According to r2SCAN meta-GGA, Na3PdH4 in Pmn2_1 has a colour CIELAB (L*) of 65, a colour CIELAB (a*) of -7, a colour CIELAB (b*) of 30 and a colour CIELAB (C*) of 31.

At the r2SCAN meta-GGA level, Ca8Ir2Ga in C2/m shows a colour CIELAB (L*) of 77, a colour CIELAB (a*) of 1, a colour CIELAB (b*) of 5 and a colour CIELAB (C*) of 5.

According to r2SCAN meta-GGA, CaY2ZrN4 in P2/m has a colour CIELAB (L*) of 59, a colour CIELAB (a*) of 1, a colour CIELAB (b*) of 2 and a colour CIELAB (C*) of 2.

According to r2SCAN meta-GGA, La2TaNbN5 in Cmc2_1 has a colour CIELAB (L*) of 59, a colour CIELAB (a*) of -3, a colour CIELAB (b*) of -6 and a colour CIELAB (C*) of 7.

At the r2SCAN meta-GGA level, NbRh2Au in P4/mmm shows a colour CIELAB (L*) of 84, a colour CIELAB (a*) of 0.00, a colour CIELAB (b*) of -1 and a colour CIELAB (C*) of 1.

At the r2SCAN meta-GGA level, LaAuZn2Ge in Imm2 shows a colour CIELAB (L*) of 77, a colour CIELAB (a*) of -1, a colour CIELAB (b*) of -1 and a colour CIELAB (C*) of 1.

According to r2SCAN meta-GGA, Ti5P2 in C2/c has a colour CIELAB (L*) of 80, a colour CIELAB (a*) of 0.00, a colour CIELAB (b*) of 3 and a colour CIELAB (C*) of 3.

At the r2SCAN meta-GGA level, Ni5ZnB2 in Immm shows a colour CIELAB (L*) of 78, a colour CIELAB (a*) of 5, a colour CIELAB (b*) of 4 and a colour CIELAB (C*) of 6.

According to r2SCAN meta-GGA, Y2ScAu in Imm2 has a colour CIELAB (L*) of 76, a colour CIELAB (a*) of -3, a colour CIELAB (b*) of 0.00 and a colour CIELAB (C*) of 3.

According to r2SCAN meta-GGA, Sc3Ag3Au2 in P-62m has a colour CIELAB (L*) of 80, a colour CIELAB (a*) of 2, a colour CIELAB (b*) of 10 and a colour CIELAB (C*) of 10.

At the r2SCAN meta-GGA level, Ag2Sn in C2/m shows a colour CIELAB (L*) of 88, a colour CIELAB (a*) of 1, a colour CIELAB (b*) of 1 and a colour CIELAB (C*) of 1.

According to r2SCAN meta-GGA, Zr3InN in Pmmm has a colour CIELAB (L*) of 77, a colour CIELAB (a*) of 1, a colour CIELAB (b*) of 2 and a colour CIELAB (C*) of 2.

At the r2SCAN meta-GGA level, BaAu4Ga4 in P4_2/nmc shows a colour CIELAB (L*) of 85, a colour CIELAB (a*) of -1, a colour CIELAB (b*) of 2 and a colour CIELAB (C*) of 2.

According to r2SCAN meta-GGA, BaRu2Ga2B in P4/mmm has a colour CIELAB (L*) of 69, a colour CIELAB (a*) of 3, a colour CIELAB (b*) of -2 and a colour CIELAB (C*) of 4.

According to r2SCAN meta-GGA, Zr4RhSi in I422 has a colour CIELAB (L*) of 80, a colour CIELAB (a*) of 4, a colour CIELAB (b*) of 4 and a colour CIELAB (C*) of 6.

According to r2SCAN meta-GGA, V6BP2 in P-62m has a colour CIELAB (L*) of 80, a colour CIELAB (a*) of 2, a colour CIELAB (b*) of 3 and a colour CIELAB (C*) of 4.